Computed values

crystal & space group & theory & RPA–DFT formation energy discrepancy [eV per atom] \\
\hline
RuB & F-43m & derived from VASP (r²SCAN) and from the RPA on formation and cohesion (on r²SCAN's orbitals) & 0.17 \\
Zr$_2$N & P4$_2$/mnm & derived from our DFT code (r²SCAN) and from the RPA on formation and cohesion (on r²SCAN's orbitals) & 0.08 \\
brownmillerite-type In$_2$Sr$_2$O$_5$ & - & derived from our DFT code (r²SCAN) and from the RPA on formation and cohesion (on r²SCAN's orbitals) & 0.031 \\
RhGe & Pnma & derived from our DFT code (r²SCAN) and from the RPA on formation and cohesion (on r²SCAN's orbitals) & 0.028 \\